First-principles data

| formula | case | functional | remark | result |
|---|---|---|---|---|
| polar o-phase (Pca21) ZrO2 (011) film with 8 layers of metal ions and vacuum on both sides | polar axis c, in-plane lattice relaxed, with areas as cut, with 1 × (OH⁻ added on the positive face and H⁺ added on the negative face) per 38 Å² cell | r²SCAN+rVV10 | not checked against measurements | average net cation charge from Bader analysis in cation layer 7, counted from the face with positive bound charge 2.69 e; average net cation charge from Bader analysis in cation layer 8, counted from the face with positive bound charge 2.62 e |
| polar o-phase (Pca21) HfO2 (101) film with 7 layers of metal ions and vacuum on both sides | polar axis c, bare | r²SCAN+rVV10 | not checked against measurements; it may have no barrier to the lower form; only metastable | average net cation charge from Bader analysis in cation layer 7, counted from the face with positive bound charge 2.59 e |
| free-standing Hf0.5Zr0.5O2 slab (parent phase: monoclinic P21/c, orientation: (011), cation layers: 8) | Hf and Zr in alternate planes, with 3 × (O replaced by NH) on each face per 38 Å² cell | r²SCAN+rVV10 | not checked against measurements; sensitive to the arrangement of H | mean Bader charge of the cations in cation layer 7 from the higher-vacuum-level face 2.59 e; mean Bader charge of the cations in cation layer 8 from the higher-vacuum-level face 2.52 e |